Calculated properties

A Zn atom (neighbours O at 1.91, 1.94, 2.05 and 2.32 Å; nearest metal Ga at 3.00 Å; 2.55 Å from the defect) at an O vacancy (charge +2; the missing O was bonded to 1 In, 1 Ga and 1 Zn; nearest metals Zn at 2.5 Å, In at 2.8 Å, Ga at 2.9 Å, Ga at 3.2 Å and Zn at 3.3 Å) in amorphous In-Ga-Zn-O (In:Ga:Zn = 1:2:1) was studied in LAK ΔSCF on r2SCAN geometries (remark: not checked against measurements; a learned potential made the glass; without the cell's charged background, about 0.2 eV higher per unit of positive charge), where its XPS chemical shift ΔE_b of the Zn 2p level relative to its mean in the defect-free film equals 0.57 eV.

Substitutional Y on the Si site (Y_Si) in tetragonal MoSi2 (#139) was studied in PBEsol on r2SCAN geometries (remark: not checked against measurements; may not be converged with the cell's size), where its heat of solution of yttrium (references: bulk Y and bulk Si) equals 3.19 eV.

Diffusion of interstitial H in tetragonal Ti2CN (#141) (slowest axis, which lies in the (001) plane, without tunneling correction) was studied in PBEsol + harmonic transition-state theory on rescaled r2SCAN geometries and vibrations (remark: not checked against measurements; most of the impurity would be trapped at vacancies, so a measured diffusivity would be lower), where its log10 of the diffusion coefficient in m²/s at 100 °C equals -11.6, its log10 of the diffusion coefficient in m²/s at 400 °C equals -9.3, its log10 of the diffusion coefficient in m²/s at 800 °C equals -8.2 and its log10 of the diffusion pre-exponential factor D_0 (m²/s) at 400 °C equals -6.4.

The As-Cd pair (As_N–Cd_Ga) in GaN (charge 0, spin 1/2, about Cs symmetry, nucleus: Ga with 4 N at 1.93 to 1.95 Å, 4.93 Å from the atom with the most spin, mean of 2 alike) was studied in hybrid DFT (HSE06) (remark: the isotropic part lacks core polarization), where its A_iso(⁶⁹Ga) equals 14.0 MHz and its ⁶⁹Ga anisotropic hyperfine parameter b (A∥ = a + 2b) equals 2.34 MHz.

Within r2SCAN on HSE06 geometries, Zn on Ga's site next to interstitial Li in beta-Ga2O3 (C2/m) (charge +2, spin 1, on the Ga site with 4 O at a mean 1.84 Å, about Cs symmetry, nucleus: Ga with 4 O at 1.82 to 1.86 Å, 3.25 Å from the atom with the most spin, mean of 2 alike) (remark: the isotropic part lacks core polarization; in a test radical the isotropic part was over 25% off the all-electron value) is found to have an A_iso(⁶⁹Ga) of -13.4 MHz and a ⁶⁹Ga anisotropic hyperfine parameter b (A∥ = a + 2b) of 0.32 MHz.

Substitutional Fe on the Si site (Fe_Si) in orthorhombic ZrSi2 (#63) (lowest-energy inequivalent site) was studied in RPBE on r2SCAN geometries (remark: not checked against measurements), where its heat of solution of iron (references: bulk Fe and bulk Si) equals 0.91 eV.

Within PBEsol on HSE06 geometries, the Ga-vacancy pair (Ga_Hf–V_O) in ordered Hf0.5Zr0.5O2 (#7) (polar orthorhombic phase, Hf and Zr in alternate (001) planes, charge -2, spin 1/2, on the O site with 2 Hf and 1 Zr at a mean 2.11 Å, about C1 symmetry, nucleus: Zr with 7 O at 2.05 to 2.30 Å, with the most spin) is found to have a net spin within the atom's Voronoi cell of 0.228 electrons.

Within HSE06 ΔSCF on r2SCAN+rVV10 geometries, a C atom (bonded to H and 2 C) of intact adsorbed acetylacetone (enol) on bare amorphous Al2O3 (coverage 0.90 per nm²) (remark: one small patch, and a learned potential made the glass; at best metastable, as a reacted form is lower) is found to have an E_B(C 1s) (adsorbate-free surface E_vac = 0, calibrated to one experimental line) of 289.80 eV.

Within RPBE on r2SCAN geometries, an additional titanium atom in the amorphous TiB2 matrix (geometry-optimized from the largest cavities, site average) (remark: the same calculation in r2SCAN missed its lab check; a learned potential made the glass; the glass settled further at some sites; single hops understate the barrier to diffusion) is found to have a lowest barrier for a single hop of 2.75 eV and a solution energy at the saddle point of the lowest-barrier hop, relative to bulk Ti of 1.32 eV.

Within rev-vdW-DF2, the transition state for diffusion of C into the ferromagnetic Co(0001) surface (2.1 C atoms/nm², between its most stable site on the surface and that up to 2.15 Å deep) is found to have a frozen-host vibration frequency of the carbon atom for the softer of its two modes transverse to the path of 747 cm^-1 and a ν_⊥(C) (higher of two modes perpendicular to the path, fixed host) of 750 cm^-1.

an O vacancy with added NH near the interface of amorphous SiO2 on amorphous InGaZnO4 (3.3 Å into the amorphous InGaZnO4 from interface 1) was studied in TASK (remark: one site in one model; shallow levels aren't counted; the passivant doesn't stay bonded at the defect; includes a wider rearrangement of the stack; a more oxidized form may be more stable; its depth differs with its charge), where its stable charge state at the a-InGaZnO4 VBM equals 6 e.

Within DFT (r2SCAN), a vacant Si site near the interface between a SiO2 overlayer and Si0.75Ge0.25(001) constrained to the in-plane lattice of Si (in the Si0.75Ge0.25, 7.8 Å away from interface 1, site bonded to 1 germanium and 3 silicon atoms) (remark: one site in one model; the same calculation in HSE06 missed its lab check) is found to have a 0/-1 trap level above the Si0.75Ge0.25 valence band edge of 0.25 eV and a -1/-2 trap level above the Si0.75Ge0.25 valence band edge of 0.53 eV.

An O atom (of a hydroxyl; neighbours Ga at 1.92 Å (which has 5 O), Ga at 2.04 Å (5 O); H at 0.973 Å; 0.97 Å from the defect) at interstitial H (charge +1; as a hydroxyl; nearest metals Ga at 2.4 Å, Ga at 2.4 Å, Ga at 2.7 Å, Ga at 2.8 Å and Ga at 3.0 Å) in amorphous indium-gallium oxide (1:2 In:Ga) was studied in LAK with a full core hole on r2SCAN geometries (remark: such values missed their lab check; a learned potential made the glass; includes a lasting rearrangement of the glass), where its chemical shift of the O K absorption edge onset vs. the same atom with the defect absent equals 1.60 eV and its O K-edge XAS centroid shift vs. the same atom in the defect-free structure equals 0.90 eV.

Mo on Nb's site in NbSi2 (P6222) was studied in RPBE on r2SCAN geometries (remark: not checked against measurements), where its heat of solution of molybdenum (references: bulk Mo and bulk Nb) equals 0.38 eV.

an In dangling bond (backed by two As and one O) near the interface of HfO2 on In-terminated InAs(001) (0.3 Å into the InAs from interface 1, the upper cation-terminated (001) face of InAs against HfO2, total charge 0, reaction: among the atoms of In• + HF, a step that breaks As-In and F-H and forms As-H) was studied in HISS (remark: one path at one site in one model; a more direct path may be much lower; not checked against measurements), where its activation energy for the reverse reaction, E_a,r equals 0.95 eV.

Within PBEsol ΔSCF on r2SCAN+rVV10 geometries, an N atom (bonded to 5 Cu of the surface) of adsorbed atomic N on Cu(100) (clean surface) (adsorption density 0.99 nm⁻²) (remark: not checked against measurements) is found to have a shift in N 1s core ionisation energy (binding energy plus adsorbate-free surface work function) relative to nitrogen attached to 3 H in NH3 gas of -4.12 eV.

Within DFT (r2SCAN), interstitial O near the interface of amorphous Al2O3 on amorphous InGaZnO4 (1.5 Å into the amorphous InGaZnO4 from interface 2, bonded to 1 In + 2 O at charge +2, bonded to 1 Al + 1 Ga + 1 In + 1 Zn at charge -2) (remark: one site in one model; a metastable level in HSE06; the glass itself may hold the carrier; its depth differs with its charge; the same calculation in HSE06 missed its lab check) is found to have a 0/-1 CTL referenced to the VBM of amorphous InGaZnO4 of 0.76 eV.

Within harmonic transition-state theory on r2SCAN+rVV10//rev-vdW-DF2, the CH2NH* fragmentation step giving CH2* + NH* on a CoSi2(110) slab with an Co/Si mixed termination (remark: the same calculation in rev-vdW-DF2 missed its lab check on barriers) is found to have a log10 of the forward rate constant in s⁻¹ at 200 °C of 5.3, a log10 of the forward rate constant in s⁻¹ at 300 °C of 6.6, a log10 of the forward rate constant in s⁻¹ at 400 °C of 7.6, a log10 of the reverse rate constant in s⁻¹ at 300 °C, per site at unit coverages of -1.8 and a log10 of the probability of reaction per surface impingement from the gas at 300 °C of 0.0.

Within binary-encounter-Bethe (BEB) theory on G0W0 levels//ωB97X-D3(BJ), gaseous BMe3(thf) (name: trimethyl(tetrahydrofuran)boron) (remark: not checked against measurements) is found to have a k_ion (Maxwellian electrons, k_BT = 2 eV) of 4.7e-16 m³/s, a k_ion (Maxwellian electrons, k_BT = 3 eV) of 4.3e-15 m³/s, a k_ion (Maxwellian electrons, k_BT = 5 eV) of 3e-14 m³/s and a k_ion (Maxwellian electrons, k_BT = 10 eV) of 1.7e-13 m³/s.

An O atom (neighbours Ga at 1.93 Å (which has 5 O), In at 2.05 Å (5 O), In at 2.15 Å (5 O); 2.51 Å from the defect) at an O vacancy with one H 2.5 Å away (charge -1; as H on metal; the missing O was bonded to 2 In, 1 Ga and 1 Zn; the metals nearest to the vacant site are In at 1.6 Å, Ga at 1.7 Å, Zn at 2.3 Å, In at 2.6 Å and In at 3.5 Å) in amorphous In-Ga-Zn-O (In:Ga:Zn = 2:3:1) was studied in DFT (r2SCAN) (remark: such values missed their lab check; a learned potential made the glass; metals trap two of the electrons, and in HSE06 such forms are almost never as stable as charge +1), where its ¹⁷O QCC (C_Q) equals 5.50 MHz and its asymmetry parameter of the nuclear quadrupole interaction equals 0.20.

Within optB88-vdW//rev-vdW-DF2, c-[C(O)CCH2CHCHCHCHCH]* + O* → c-[C(O)CCH2CHCHCCHCH]* + OH* on Rh(100) (remark: the same calculation in rev-vdW-DF2 missed its lab check; a lower path, on which other bonds change too, may exist) is found to have an E_a relative to separately adsorbed reactants of 1.38 eV.

The Ca-vacancy pair (Ca_Al–V_Al) in AlN (spin-polarized, total moment 2 μB at charge state +2 and 1 μB at charge state +1) was studied in HISS (remark: the same atoms are lower as another defect; such values missed their lab check), where its energy released on relaxing charge state +2 from the equilibrium geometry of charge state +1 to its own equals 0.90 eV, its Huang–Rhys factor in charge state +2, starting from the geometry of charge state +1 equals 14, its accepting-mode phonon energy ħΩ for charge state +2, along the +2/+1 configuration coordinate equals 56 meV, its energy released on relaxing charge state +1 from the equilibrium geometry of charge state +2 to its own equals 0.89 eV, its Huang–Rhys factor in charge state +1, starting from the geometry of charge state +2 equals 14 and its accepting-mode phonon energy ħΩ for charge state +1, along the +2/+1 configuration coordinate equals 57 meV.

Within DD-PBE0 on HSE06 geometries, the Ga-N pair (Ga_Mg–N_O) in MgO (charge +1, spin 1/2, about C2v symmetry, nucleus: Mg with 5 O at 2.04 to 2.13 Å and 1 N at 2.17 Å, 2.17 Å from the atom with the most spin, mean of 4 alike) (remark: the isotropic part lacks core polarization) is found to have a ²⁵Mg isotropic hyperfine coupling constant of -0.70 MHz and a ²⁵Mg axial hyperfine parameter b (A∥ = a + 2b) of -1.04 MHz.

An O atom (bonded to 3 In at 2.04 to 2.12 Å) in amorphous In-Zn oxide (In:Zn = 5:1) (defect-free, quenched sample 3) was studied in LAK on r2SCAN geometries (remark: such values missed their lab check; a learned potential made the glass), where its ¹⁷O QCC (C_Q) equals 4.24 MHz.